First-principles data

At the ωB97M-V/SMD//B3LYP-D4 level, the first transition state in the aqueous cleavage of the Si-C bond of Si(OH)3-C(SiH3)3 (a cluster model of SiC or SiCO) by HF (3 further explicit waters, etchant at 1 mol/L, associative path; at this point: Si-F forms) shows a Wiberg bond order (WBO) of the silicon–carbon bond to the leaving group of 0.67, an IAO atomic charge at the Si centre of 1.79 e, an IAO charge q(C) of the leaving atom of -1.44 e and a forming-bond Si–F Wiberg index of 0.27.